Computed values

According to PET-OMat-S+D3(BJ) (machine-learned potential), InGa4PAs4 (R3m) has a second-order elastic constant C44 of 30.43 GPa, an isotropic Poisson ratio (VRH) of 0.273, an estimated Vickers hardness (empirical correlation) of 5.281 GPa, a longitudinal wave speed cL in a polycrystal of 4.673 km/s, a speed of sound (shear waves, polycrystal) of 2.612 km/s and a ΘD (elastic) of 302.4 K.
At the PET-OMat-S (machine-learned potential) level, Pb3Se2Sn2Te3 (#160) shows a second-order elastic constant C44 of 14.08 GPa and an isotropic Poisson ratio (VRH) of 0.321.
According to SevenNet-0 (machine-learned potential), Br6CaInPbTl (#146) has a second-order elastic constant C44 of 5.33 GPa, a max. Γ phonon freq. (computed cell) of 161.0 cm⁻¹, an alloy formation enthalpy from the R3 parent compounds CaIn2PbBr6 and CaTl2PbBr6 of -0.647 meV atom⁻¹, an isotropic Poisson ratio (VRH) of 0.397, a longitudinal wave speed cL in a polycrystal of 2.340 km/s and a speed of sound (shear waves, polycrystal) of 0.969 km/s.
According to MACE-MPA-0 (machine-learned potential), AlCd2CuSe4 (#82) has a second-order elastic constant C44 of 25.81 GPa, a max. Γ phonon freq. (computed cell) of 321.8 cm⁻¹, an isotropic Poisson ratio (VRH) of 0.345, a longitudinal wave speed cL in a polycrystal of 3.781 km/s, a speed of sound (shear waves, polycrystal) of 1.839 km/s and a ΘD (elastic) of 207.9 K.
According to SevenNet-0 (machine-learned potential), Hg2In3Li3S8 (#81) has a second-order elastic constant C44 of 21.60 GPa, a max. Γ phonon freq. (computed cell) of 332.5 cm⁻¹, an isotropic Poisson ratio (VRH) of 0.320, a longitudinal wave speed cL in a polycrystal of 3.547 km/s, a speed of sound (shear waves, polycrystal) of 1.826 km/s and a ΘD (elastic) of 210.2 K.
According to PET-OMat-S (machine-learned potential), Ga2SSi (#122) has a second-order elastic constant C44 of 47.73 GPa, an isotropic Poisson ratio (VRH) of 0.239, a longitudinal wave speed cL in a polycrystal of 5.441 km/s, a speed of sound (shear waves, polycrystal) of 3.185 km/s and a ΘD (elastic) of 373.6 K.
According to PET-OMAD-S (machine-learned potential), Cd2Se4Sn (#82) has a second-order elastic constant C44 of 19.13 GPa, an isotropic Poisson ratio (VRH) of 0.286, a longitudinal wave speed cL in a polycrystal of 2.983 km/s, a speed of sound (shear waves, polycrystal) of 1.633 km/s and a ΘD (elastic) of 179.2 K.
At the DFT (PBEsol) level, ordered Sn0.125Ge0.25Si0.625 (#111) shows a second-order elastic constant C44 of 61.72 GPa, an isotropic Poisson ratio (VRH) of 0.232, an estimated Vickers hardness (empirical correlation) of 7.667 GPa, a longitudinal wave speed cL in a polycrystal of 6.212 km/s, a speed of sound (shear waves, polycrystal) of 3.670 km/s and a ΘD (elastic) of 430.3 K.